Simulation summary

Calculations on W₃VS₈ in Pmm2 with GFN1-xTB (tight binding) yield an electronic density of states near the Fermi level (within about 0.4 eV) of 0.382 states/eV per atom, a polycrystalline shear modulus in the Voigt-Reuss-Hill approximation of 29.01 GPa, a Young's modulus (Voigt–Reuss–Hill average) of 74.10 GPa and a Voigt-Reuss-Hill Poisson ratio ν_VRH of 0.277. Calculations on Pt₃NiGeSi₃ in Pm with DFT-PBE yield a shortest bond length from Pt to its first coordination sphere of 2.362 Å and a longest Pt–neighbour distance in the first coordination sphere of 2.994 Å. With DFT-PBEsol, we obtain for Pt7Cu in Fm-3m a ΔHf of -0.07 eV per atom. With HSE06@PBE, we obtain for a sheet of GaTe a CBM depth below vacuum of 3.52 eV. With DFT-PBEsol, we obtain for Sc₂Nb₂AuCu in Cm (+1.5% biaxial strain in the (001) plane) (remark: doubtful: the average over energy may be far from the value at the Fermi level itself, and can even change the other way) an electronic density of states near the Fermi level (within about 0.2 eV) of 0.662 states/eV per atom. With DFT (LDA), we obtain for BiTaSe₄ in P6̄m2 an electronic density of states near the Fermi level (within about 0.2 eV) of 0.763 states/eV per atom. With DFT-PBE, we obtain for Ag₃CdNiSe₄ in P4̄3m (-0.5% uniaxial strain along [001]) a net magnetic moment μ of 0.12 μ_B/atom. Calculations on HfZrTi2O8 in Cmm2 with PET-MAD-S 1.6 (machine-learned potential) yield a cell volume per atom of 11.5 Å³/atom.